DFT results

| compound | case | functional | remark | 0 K thermochemical limit for the reaction [eV] |
|---|---|---|---|---|
| gas-phase dissociative ionization e⁻ + SiF3(OMe) → SiF2(OMe) + F⁺ + 2 e⁻ | - | PBE0-D3(BJ)//ωB97X-D3(BJ) | not checked against measurements | 24.19 |
| dissociative electron ionisation of an isolated ZnCl<sub>2</sub>(OH<sub>2</sub>) molecule into ZnCl<sub>2</sub>⁺, neutral H<sub>2</sub>O and 2 outgoing electrons | - | PBE0-D3(BJ)//ωB97X-D3(BJ) | not checked against measurements | 11.96 |
| gas-phase dissociative ionization e⁻ + ZnEt2(OMe2) → ZnEt(OMe2)⁺ + C2H5 + 2 e⁻ | - | B2GP-PLYP-D3(BJ)//ωB97X-D3(BJ) | not checked against measurements | 7.90 |
| gas-phase ion-pair formation e⁻ + SH(NEt2) → SH⁻ + NEt2⁺ (rearranged) + e⁻ | - | CCSD(T)//ωB97X-D3(BJ) | not checked against measurements | 5.37 |
| gas-phase dissociative electron attachment e⁻ + AsCl2(NEt2) → AsCl(NEt2)⁻ + Cl | - | B2GP-PLYP-D3(BJ)//ωB97X-D3(BJ) | not checked against measurements | 1.91 |
| the gas-phase dissociative ionization e⁻ + ZnEt2(OMe2) → ZnEt2⁺ + Me2O + 2 e⁻ | - | r2SCAN-D4//ωB97X-D3(BJ) | not checked against measurements | 8.10 |
| gas-phase dissociative ionization e⁻ + RuMe → Ru + CH3⁺ + 2 e⁻ | - | PBE0-D3(BJ)//ωB97X-D3(BJ) | not checked against measurements; an atom's spin-orbit lowering may be too small | 12.22 |
| the gas-phase dissociative electron attachment e⁻ + MoO(OH)2 → MoO(OH)⁻ + OH | - | CCSD(T)//ωB97X-D3(BJ) | not checked against measurements; some of this molecule's thresholds have a large triples correction; a ground state's spin is unsure | 3.30 |
| gas-phase dissociative electron attachment e⁻ + Al(OiPr)3 → Al(OiPr)2 + OiPr⁻ | - | PBE0-D3(BJ)//ωB97X-D3(BJ) | not checked against measurements | 3.10 |
| gas-phase ion-pair formation e⁻ + BH2(NHtBu) → BH2⁻ + NHtBu⁺ (rearranged) + e⁻ | - | r2SCAN-D4//ωB97X-D3(BJ) | not checked against measurements; a ground state's spin is unsure | 10.09 |
| gas-phase dissociative ionization e⁻ + Nb(NtBu)F3 → Nb(NtBu)F2 + F⁺ + 2 e⁻ | - | PBE0-D3(BJ)//ωB97X-D3(BJ) | not checked against measurements | 23.50 |
| gas-phase dissociative ionization e⁻ + Zr(vinyl)(OMe)3 → Zr(OMe)3⁺ + C2H3 + 2 e⁻ | - | r2SCAN-D4//ωB97X-D3(BJ) | not checked against measurements | 9.04 |
| the gas-phase ion-pair formation e⁻ + SiHCl → SiH⁺ + Cl⁻ + e⁻ | - | CCSD(T)//ωB97X-D3(BJ) | not checked against measurements | 8.77 |
| dissociative attachment process e + O<sub>2</sub>CH → H⁻ + CO<sub>2</sub> in the gas phase | parent molecule: the neutral radical of the formato ligand | ωB97M-V//ωB97X-D3(BJ) | not checked against measurements | -1.31 |
| gas-phase dissociative ionization e⁻ + BMe2(PH3) → BMe2⁺ + PH3 + 2 e⁻ | - | r2SCAN-D4//ωB97X-D3(BJ) | not checked against measurements | 7.12 |
| gas-phase dissociative electron attachment e⁻ + P(vinyl) → P + C2H3⁻ | - | PBE0-D3(BJ)//ωB97X-D3(BJ) | not checked against measurements | 3.12 |
| the gas-phase ion-pair formation e⁻ + TaCl4(acac) → TaCl4⁺ + acac⁻ + e⁻ | acac: acetylacetonato | B2GP-PLYP-D3(BJ)//ωB97X-D3(BJ) | not checked against measurements | 8.85 |
| SnCl<sub>2</sub>⁻ formation through loss of neutral NH<sub>3</sub> in DEA to gaseous SnCl<sub>2</sub>(NH<sub>3</sub>) | - | B2GP-PLYP-D3(BJ)//ωB97X-D3(BJ) | not checked against measurements | -0.67 |
| the gas-phase dissociative ionization e⁻ + Ir(PF3)2 → Ir(PF3) + PF3⁺ + 2 e⁻ | - | PBE0-D3(BJ)//ωB97X-D3(BJ) | not checked against measurements | 12.83 |
| the gas-phase dissociative electron attachment e⁻ + SnMe2(OH) → SnMe(OH) + CH3⁻ | - | B2GP-PLYP-D3(BJ)//ωB97X-D3(BJ) | not checked against measurements | 1.21 |
| gas-phase ion-pair process e⁻ + Ga(NCO)<sub>2</sub> → Ga(NCO)⁺ + NCO⁻ + e⁻ | - | r2SCAN-D4//ωB97X-D3(BJ) | not checked against measurements | 8.50 |
| gas-phase dissociative ionization e⁻ + Rh(dmae) → Rh⁺ + dmae + 2 e⁻ | dmae: 2-dimethylaminoethoxo | ωB97M-V//ωB97X-D3(BJ) | not checked against measurements; a ground state's spin is unsure; spin-contaminated; an atom's spin-orbit lowering may be too small | 10.52 |
| the gas-phase dissociative ionization e⁻ + InH2(OMe) → InH2⁺ + OCH3 + 2 e⁻ | - | CCSD(T)//ωB97X-D3(BJ) | not checked against measurements | 10.10 |
| gas-phase dissociative electron attachment e⁻ + In(vinyl)2 → In(vinyl)⁻ + C2H3 | - | CCSD(T)//ωB97X-D3(BJ) | not checked against measurements | 1.11 |